With LDA, we obtain for ordered Mg0.25Hg0.75Te (space group R3m, No. 160) a ΔE_f of -0.28 eV/atom.
Calculations on TaCrIr6 (space group P4/mmm, No. 123) with WC (remark: doubtful: it includes the strain energy of another functional's geometry) yield a ΔE_f of -0.40 eV/atom.
With RPA@r²SCAN, we obtain for AgAl7 (space group Fm-3m, No. 225) a ΔE_f of 0.02 eV/atom.
With PBEsol, we obtain for Au6Cu2Zn (space group Fmmm, No. 69) a ΔE_f of -0.09 eV/atom.
Calculations on Pt3AgIn2 (space group P4/mmm, No. 123) with optB88-vdW (remark: doubtful: it includes the strain energy of another functional's geometry) yield a ΔE_f of -0.22 eV/atom.
Calculations on ScRhPb (space group Pnma) with LDA (remark: doubtful: it includes the strain energy of another functional's geometry) yield a ΔE_f of -0.51 eV/atom.
Calculations on CdIn2SnAs3P (space group Cm) (Cm order with 50% unlike pairs) with PBEsol yield a ΔE_f of -0.13 eV/atom.
With PET-OMAD-S (machine-learned potential), we obtain for ZrIr2Au (space group P4/mmm, No. 123) a ΔE_f of -0.61 eV/atom.